{"compound": "RbFeSeS", "space_group": "C2/m", "method": "r2SCAN meta-GGA", "average on-site plus induced spin moment μ_s per Fe [μ_B]": 4.07}
{"compound": "CaAl4Se7", "space_group": "Pmn21", "method": "r²SCAN+rVV10", "C11 [GPa]": 48.6, "C12 [GPa]": 15.1, "C13 [GPa]": 8.1, "C22 [GPa]": 56.7, "C23 [GPa]": 2.1, "C33 [GPa]": 51.4}